DFT results

* Sr2Au6Al3 [R-3c]: DFT (r2SCAN) Bader partial charge averaged over Sr sites 1.46 e, Bader partial charge averaged over Au sites -1.28 e, Bader partial charge averaged over Al sites 1.59 e
* Ga₆Cr₄Se₁₅ [Cm]: DFT (r2SCAN) Bader partial charge averaged over Ga sites 1.08 e, Bader partial charge averaged over Cr sites 1.27 e, Bader partial charge averaged over Se sites -0.77 e
* C₈H₇IO₃ [P1̄]: r²SCAN+rVV10 Bader partial charge averaged over C sites 0.23 e, Bader partial charge averaged over H sites 0.24 e, Bader partial charge averaged over O sites -1.22 e, Bader partial charge averaged over I sites 0.10 e
* CuMnTe4 [P2/m]: r²SCAN+rVV10 Bader partial charge averaged over Cu sites 0.20 e, Bader partial charge averaged over Mn sites 0.89 e, Bader partial charge averaged over Te sites -0.27 e